Calculated properties

beta-titanium | LDA | density of electronic states g(E) within roughly 0.2 eV on either side of the Fermi level: 2.139 states/eV per atom | mean carrier speed at the Fermi energy: 3.142 10⁵ m/s
AuIn₂Sn₂ [Aea2], +1.5% biaxial strain in the (001) plane | RPBE (remark: doubtful) | density of electronic states g(E) within roughly 0.2 eV on either side of the Fermi level: 0.455 states/eV per atom
Zr2CuZnSi4 [P-4m2] | PBEsol | density of electronic states g(E) within roughly 0.2 eV on either side of the Fermi level: 0.150 states/eV per atom
InGa₂Bi₃ [I-4m2], +1% biaxial strain in the (001) plane | PBEsol+D3(BJ) | density of electronic states g(E) within roughly 0.2 eV on either side of the Fermi level: 0.137 states/eV per atom